Formula; Case; Theory; Remark; Result
gas-phase protolysis TiCpCl3 + CH3OH → Ti(CH3O)CpCl2 + HCl; -; ωB97X-D3(BJ); -; "activation entropy at 298 K and 1 bar (from separated reactants, singlet path) -183.2 J/(mol K); zero-point contribution to the activation enthalpy (from separated reactants, singlet path) -5.6 kJ/mol"
gas-phase formation of MoO₂BrI and HBr from MoO₂Br₂ and HI by protonolysis; -; ωB97X-D3(BJ); -; "activation entropy at 298 K and 1 bar (from separated reactants, singlet path) -145.4 J/(mol K); zero-point contribution to the activation enthalpy (from separated reactants, singlet path) -2.9 kJ/mol"
gas-phase silylation InCp + SiH4 → In(SiH3) + CpH; -; ωB97X-D3(BJ); -; "activation entropy at 298 K and 1 bar (from separated reactants, singlet path) -109.8 J/(mol K); zero-point contribution to the activation enthalpy (from separated reactants, singlet path) -7.4 kJ/mol"
gas-phase reaction MoCl5 + SiF(OH)(OSiH3)2 → Mo(OSiF(OSiH3)2)Cl4 + HCl; "second reactant: a molecular model of a silanol beside a fluoride; surface modeled: silica"; ωB97X-D3(BJ); -; "activation entropy at 298 K and 1 bar (from separated reactants, doublet path) -227.8 J/(mol K); zero-point contribution to the activation enthalpy (from separated reactants, doublet path) -6.9 kJ/mol"
gas-phase oxidative addition Rh(acac)(cod) + HCl → RhH(acac)(cod)Cl; acac: acetylacetonate, cod: 1,5-cyclooctadiene; ωB97X-D3(BJ); -; "activation entropy at 298 K and 1 bar (from separated reactants, singlet path) -144.6 J/(mol K); zero-point contribution to the activation enthalpy (from separated reactants, singlet path) 3.1 kJ/mol"
homogeneous gas reaction in which MoI₄ oxidatively adds NH₃ to afford MoH(NH₂)I₄; -; ωB97X-D3(BJ); -; "activation entropy at 298 K and 1 bar (from separated reactants, triplet path) -141.2 J/(mol K); zero-point contribution to the activation enthalpy (from separated reactants, triplet path) -6.8 kJ/mol"
gas-phase reaction MoO2Br2 + Si(OH)(NH2)3 → MoO(OSi(NH2)3)(OH)Br2; "second reactant: a molecular model of a silanol on nitride; surface modeled: silicon nitride"; ωB97X-D3(BJ); another of the model's groups binds in the highest saddle, which may lie too low; "activation entropy at 298 K and 1 bar (from separated reactants, singlet path) -213.2 J/(mol K); zero-point contribution to the activation enthalpy (from separated reactants, singlet path) 0.5 kJ/mol"
the gas-phase silylation AlH(CH3)2 + SiH4 → Al(SiH3)(CH3)2 + H2; -; ωB97X-D3(BJ); -; "activation entropy at 298 K and 1 bar (from separated reactants, singlet path) -140.6 J/(mol K); zero-point contribution to the activation enthalpy (from separated reactants, singlet path) 4.0 kJ/mol"
gas-phase reaction MoOF4 + Si(NH2)(OSiH3)3 → MoO(NHSi(OSiH3)3)F3 + HF; "second reactant: a molecular model of an amino group on oxide; surface modeled: silicon oxynitride"; ωB97X-D3(BJ); -; "activation entropy at 298 K and 1 bar (from separated reactants, singlet path) -191.2 J/(mol K); zero-point contribution to the activation enthalpy (from separated reactants, singlet path) -3.4 kJ/mol"
ligand exchange between TiI₄ and SiH₃N(CH₃)₂ to give Ti(N(CH₃)₂)I3 and SiH₃I in the gas phase; -; ωB97X-D3(BJ); -; "activation entropy at 298 K and 1 bar (from separated reactants, singlet path) -192.3 J/(mol K); zero-point contribution to the activation enthalpy (from separated reactants, singlet path) 6.6 kJ/mol"
homogeneous gas reaction in which Ni(CO)₃ oxidatively adds CH₄ to afford NiH(CH₃)(CO)₃; -; ωB97X-D3(BJ); -; "activation entropy at 298 K and 1 bar (from separated reactants, singlet path) -132.0 J/(mol K); zero-point contribution to the activation enthalpy (from separated reactants, singlet path) -3.5 kJ/mol"
gas-phase formation of AlClF₂ and HF from AlF₃ and HCl by protonolysis; -; ωB97X-D3(BJ); -; "activation entropy at 298 K and 1 bar (from separated reactants, singlet path) -134.1 J/(mol K); zero-point contribution to the activation enthalpy (from separated reactants, singlet path) 1.3 kJ/mol"